Computed values

RbKFe2O4 (No. 20) | DFT-r2SCAN | enthalpy of formation: -1.79 eV per atom
NiPa2O6 (No. 136) | r2SCAN+U | atomic volume: 14.0 Å³ per atom
Fr2Rb2V3F10 (No. 139) | r2SCAN+U | density: 5.59 g/cc | energy relative to competing phases: 34 meV atom⁻¹
NaTe4 (No. 2) | DFT-HSE06 | computed band-gap energy: 0.00 eV
stannite-type Cu2CdSnTe4 | DFT-r2SCAN | total magnetic moment per atom: 0.00 μ_B/atom
RbIr2Si2 (No. 139) | DFT-r2SCAN | density: 8.02 g/cc | energy relative to competing phases: 77 meV atom⁻¹ | atomization energy per atom: 5.37 eV per atom | total density of states (TDOS) at EF: 0.36 per eV per atom
BaFe2O4 (No. 4) | r2SCAN+U | enthalpy of formation: -2.10 eV per atom
Mn2SnSe2S2 (No. 65) | a study of an altermagnet's splitting in HSE06 (with r2SCAN's k-mesh correction) | mean AM spin splitting at the HSE06 level: 0.113 eV
BiZnO2I (No. 99) | r2SCAN+D4 | total magnetic moment per atom: 0.00 μ_B/atom
Cu3V2O8 (No. 2) | DFT-r2SCAN | enthalpy of formation: -1.69 eV per atom
TaCoNi (No. 74) | DFT-r2SCAN | density: 13.09 g/cc
Ni(NH3)2I2 (No. 44) | r2SCAN+rVV10 | density: 3.39 g/cc | atomization energy per atom: 3.24 eV per atom